First-principles data

Q: What does a fit to the RPA's screening (on r2SCAN's bands) give for monoclinic MgAl2SiN4 in Pc, #7?
A: The screening parameter is 1.39 Å⁻¹.

Task: estimate the a fit to the RPA's screening (on r2SCAN's bands) result for Si-I.
Answer: screening parameter 1.23 Å⁻¹

Task: estimate the a fit to the RPA's screening (on r2SCAN's bands) result for trigonal WS2 in P31m, #157.
Answer: screening parameter 1.35 Å⁻¹

Q: What does a fit to the RPA's screening (on r2SCAN's bands) give for rhombohedral ZnSi2S in R3m, #160?
A: The screening parameter is 1.25 Å⁻¹.

Q: What does a fit to the RPA's screening (on r2SCAN's bands) give for tetragonal InAl4Sb5 in I-4, #82?
A: The screening parameter is 1.12 Å⁻¹.

Task: estimate the a fit to the RPA's screening (on r2SCAN's bands) result for orthorhombic AlVO4 in Cmm2, #35.
Answer: screening parameter 1.45 Å⁻¹

Q: What does a fit to the RPA's screening (on r2SCAN's bands) give for Be2Si2C3 in I-4m2?
A: The screening parameter is 1.44 Å⁻¹.

Q: What does a fit to the RPA's screening (on r2SCAN's bands) give for trigonal CdGeTe2 in P3m1, #156?
A: The screening parameter is 1.16 Å⁻¹.

Q: What does a fit to the RPA's screening (on r2SCAN's bands) give for tetragonal Sr2AuScO4 in I4/mcm, #140?
A: The screening parameter is 1.34 Å⁻¹.

Q: What does a fit to the RPA's screening (on r2SCAN's bands) give for monoclinic Zn2HfTiN4 in Pc, #7?
A: The screening parameter is 1.44 Å⁻¹.

Task: estimate the a fit to the RPA's screening (on r2SCAN's bands) result for orthorhombic PtHfO4 in Cmmm, #65.
Answer: screening parameter 1.45 Å⁻¹

Task: estimate the a fit to the RPA's screening (on r2SCAN's bands) result for tetragonal CuBe2AlTe4 in I-4, #82.
Answer: screening parameter 1.20 Å⁻¹

Task: estimate the a fit to the RPA's screening (on r2SCAN's bands) result for cubic Ba6ThO8 in Fm-3m, #225.
Answer: screening parameter 1.31 Å⁻¹

Q: What does a fit to the RPA's screening (on r2SCAN's bands) give for Cs4Te2Se3S in Pm?
A: The screening parameter is 1.15 Å⁻¹.

Q: What does a fit to the RPA's screening (on r2SCAN's bands) give for rhombohedral MgCd3Ge2Te3Se3 in R3m, #160?
A: The screening parameter is 1.14 Å⁻¹.

Task: estimate the a fit to the RPA's screening (on r2SCAN's bands) result for monoclinic Ga3AsS3 in Cm, #8.
Answer: screening parameter 1.23 Å⁻¹

Task: estimate the a fit to the RPA's screening (on r2SCAN's bands) result for alpha-Al2O3.
Answer: screening parameter 1.52 Å⁻¹

Q: What does a fit to the RPA's screening (on r2SCAN's bands) give for BiGaO3 in R3c?
A: The screening parameter is 1.42 Å⁻¹.

Q: What does a fit to the RPA's screening (on r2SCAN's bands) give for NbBO4 in I41/amd?
A: The screening parameter is 1.50 Å⁻¹.

Task: estimate the a fit to the RPA's screening (on r2SCAN's bands) result for cubic MgBe3O4 in P-43m, #215.
Answer: screening parameter 1.49 Å⁻¹

Q: What does a fit to the RPA's screening (on r2SCAN's bands) give for tetragonal Li2MgSe2 in P42/nmc, #137?
A: The screening parameter is 1.14 Å⁻¹.

Task: estimate the a fit to the RPA's screening (on r2SCAN's bands) result for orthorhombic Rb2Te2 in Pbam, #55.
Answer: screening parameter 1.13 Å⁻¹

Q: What does a fit to the RPA's screening (on r2SCAN's bands) give for triclinic La4Sc3AlO12 in P-1, #2?
A: The screening parameter is 1.45 Å⁻¹.

Task: estimate the a fit to the RPA's screening (on r2SCAN's bands) result for 3R-InSe.
Answer: screening parameter 1.16 Å⁻¹

Task: estimate the a fit to the RPA's screening (on r2SCAN's bands) result for monoclinic K3TeSeSCl in Pm, #6.
Answer: screening parameter 1.18 Å⁻¹

Task: estimate the a fit to the RPA's screening (on r2SCAN's bands) result for wurtzite AlSb.
Answer: screening parameter 1.13 Å⁻¹

Task: estimate the a fit to the RPA's screening (on r2SCAN's bands) result for monoclinic SrZnTaN3 in Cc, #9.
Answer: screening parameter 1.34 Å⁻¹

Q: What does a fit to the RPA's screening (on r2SCAN's bands) give for Cu2BeTiSe4 in P-42m?
A: The screening parameter is 1.25 Å⁻¹.

Task: estimate the a fit to the RPA's screening (on r2SCAN's bands) result for orthorhombic MgAl2O4 in Imma, #74.
Answer: screening parameter 1.48 Å⁻¹

Task: estimate the a fit to the RPA's screening (on r2SCAN's bands) result for orthorhombic K2(NO3)(N3) in Pmc21, #26.
Answer: screening parameter 1.40 Å⁻¹

Q: What does a fit to the RPA's screening (on r2SCAN's bands) give for orthorhombic AlBr in Cmcm, #63?
A: The screening parameter is 1.08 Å⁻¹.

Task: estimate the a fit to the RPA's screening (on r2SCAN's bands) result for trigonal Al2Ti2SnSi2O13 in P312, #149.
Answer: screening parameter 1.40 Å⁻¹